compound; case; theory; remark; result
supported 4-atom Mn cluster on adsorbate-free C54-TiSi₂(001); energetically preferred flat adsorption geometry; r2SCAN+rVV10; "its magnetic state differs between methods; the thin slab distorts; the surface is metastable, as it has a lower form"; "shortest Mn-Mn distance within the cluster 2.68 Å; shortest distance to a surface Si atom 2.40 Å; net Bader charge on the cluster 0.44 e; net Hirshfeld spin moment on the cluster 16.1 μB; adhesion energy against the free cluster frozen in this shape (positive if bound) 8.67 eV"
Mn_3 cluster on the clean Ta-terminated θ-TaN(0001) surface; energetically preferred flat adsorption geometry; DFT-PBEsol; -; "shortest Mn-Mn distance within the cluster 2.63 Å; shortest distance to a surface Ta atom 2.60 Å; net Bader charge on the cluster -0.41 e; net Hirshfeld spin moment on the cluster 10.5 μB; adhesion energy against the free cluster frozen in this shape (positive if bound) 9.62 eV"